- Si-for-Al substitution at the Σ7 [-111] (321) symmetrical tilt GB of NiAl (CsCl prototype), GB solute coverage = 1.09 atoms nm⁻²: RPBE (remark: not checked against measurements) segregation energy from the same sort of site in bulk NiAl (negative if bound) (most stable site) -0.48 eV